Computed values

Crystal; Symmetry; Case; experiment; Theory; Result
Cd4 Mg1 S6 Zn1; #156; -; -; PBEsol; "wavenumber of the lowest-lying optical phonon at the Brillouin zone centre (negative if imaginary) 27.46 cm-1; orientationally averaged electronic relative permittivity εr,∞ 5.799; isotropic average of the lattice thermal conductivity tensor at 300 K 7.954 W/(m·K); lattice contribution to the thermal conductivity normal to the c axis at 300 K 8.850 W/(m·K); directionally averaged lattice thermal conductivity at 300 K without isotope scattering 8.233 W/(m·K); directionally averaged long-wavelength refractive index 2.408"
Ba1 Cd2 O5 Sr2; #12; -; -; MACE-MPA-0+D3(BJ) (machine-learned potential); wavenumber of the lowest-lying optical phonon at the Brillouin zone centre (negative if imaginary) 43.21 cm-1
B4 Mo1 Ta2 Zr1; #25; -; -; PET-MAD-S 1.6 (machine-learned potential); wavenumber of the lowest-lying optical phonon at the Brillouin zone centre (negative if imaginary) 109.0 cm-1
C1 Cu1 V2; #166; -; -; PET-OMat-S (machine-learned potential); wavenumber of the lowest-lying optical phonon at the Brillouin zone centre (negative if imaginary) 107.0 cm-1
HP-bismuth oxide; -; -0.8% (0001) biaxial strain; unstrained Bi2O3 (α (bismite), P21/c): refractive index 2.42 (at 589 nm); PBEsol; "wavenumber of the lowest-lying optical phonon at the Brillouin zone centre (negative if imaginary) 44.42 cm-1; orientationally averaged electronic relative permittivity εr,∞ 7.906; directionally averaged long-wavelength refractive index 2.812; optical anisotropy Δn (ne − no) 0.002"
Ir1 K1 Te2; #164; -; -; PBEsol; wavenumber of the lowest-lying optical phonon at the Brillouin zone centre (negative if imaginary) 89.86 cm-1
ordered MgSe0.5Te0.5; #156; at a pressure of 6 GPa; -; PBEsol; wavenumber of the lowest-lying optical phonon at the Brillouin zone centre (negative if imaginary) 31.80 cm-1
BaCaZnSb2; Cmc21; -; -; PET-OMat-S (machine-learned potential); "wavenumber of the lowest-lying optical phonon at the Brillouin zone centre (negative if imaginary) 46.37 cm-1; isotropic average of the lattice thermal conductivity tensor at 300 K 1.391 W/(m·K); directionally averaged lattice thermal conductivity at 300 K without isotope scattering 1.401 W/(m·K)"
ScZr2N3; P-3m1; -; -; r²SCAN; wavenumber of the lowest-lying optical phonon at the Brillouin zone centre (negative if imaginary) 146.0 cm-1
Bi2 S2 Se1; #166; -; -; rev-vdW-DF2; wavenumber of the lowest-lying optical phonon at the Brillouin zone centre (negative if imaginary) 45.51 cm-1
Ag2 Hg1 Sn1 Te4; #121; -; -; PET-OMAD-S (machine-learned potential); "wavenumber of the lowest-lying optical phonon at the Brillouin zone centre (negative if imaginary) 20.95 cm-1; isotropic average of the lattice thermal conductivity tensor at 300 K 0.924 W/(m·K); lattice contribution to the thermal conductivity normal to the c axis at 300 K 0.923 W/(m·K); lattice contribution to the c-axis thermal conductivity at 300 K 0.927 W/(m·K); directionally averaged lattice thermal conductivity at 300 K without isotope scattering 0.926 W/(m·K)"
ZnS; P3m1; -1% biaxial strain in the (10-10) plane; -; PET-MAD-S 1.6 (machine-learned potential); wavenumber of the lowest-lying optical phonon at the Brillouin zone centre (negative if imaginary) 26.97 cm-1
Ga3 N5 Ti2; #44; -; -; r²SCAN; wavenumber of the lowest-lying optical phonon at the Brillouin zone centre (negative if imaginary) 116.5 cm-1
Nb2 Sb3 Ta1; #44; -; -; r²SCAN; wavenumber of the lowest-lying optical phonon at the Brillouin zone centre (negative if imaginary) 42.32 cm-1
Hg3 S1 Se2; #119; -; -; PET-OMat-S (machine-learned potential); wavenumber of the lowest-lying optical phonon at the Brillouin zone centre (negative if imaginary) 22.67 cm-1
Au3 In2 Zr2; #166; -; -; PBEsol; wavenumber of the lowest-lying optical phonon at the Brillouin zone centre (negative if imaginary) 20.23 cm-1
Cu1 Ga1 Ir1 Pd1; #216; -; -; PET-OMat-S (machine-learned potential); wavenumber of the lowest-lying optical phonon at the Brillouin zone centre (negative if imaginary) 140.4 cm-1
Sn1 Ti2; #139; strained +2.4% in shear between [001] and [100]; -; HSE06; wavenumber of the lowest-lying optical phonon at the Brillouin zone centre (negative if imaginary) 188.9 cm-1
Ag1 Mg1 Sn2 Sr1; #119; uniaxial [001] strain of -3%; -; HSE06; wavenumber of the lowest-lying optical phonon at the Brillouin zone centre (negative if imaginary) 36.04 cm-1
Ir1 Ni1 Sr1; #74; -; -; r²SCAN; wavenumber of the lowest-lying optical phonon at the Brillouin zone centre (negative if imaginary) 70.41 cm-1
CaCu5-type SrPt5; -; -1.2% (10-10) biaxial strain; -; CHGNet 0.3.0 (machine-learned potential); wavenumber of the lowest-lying optical phonon at the Brillouin zone centre (negative if imaginary) 33.24 cm-1
Ag2 Ge1 Hg1 Te4; #121; -; -; r²SCAN; wavenumber of the lowest-lying optical phonon at the Brillouin zone centre (negative if imaginary) 21.06 cm-1
MgZr3; I4/mmm; -1.5% biaxial strain in the (001) plane; -; EAM (force field); wavenumber of the lowest-lying optical phonon at the Brillouin zone centre (negative if imaginary) 129.7 cm-1
Cu2 O2 Sc1 Te2 Y1; #99; -; -; r²SCAN; "wavenumber of the lowest-lying optical phonon at the Brillouin zone centre (negative if imaginary) 47.04 cm-1; orientationally averaged electronic relative permittivity εr,∞ 9.320; directionally averaged long-wavelength refractive index 3.053"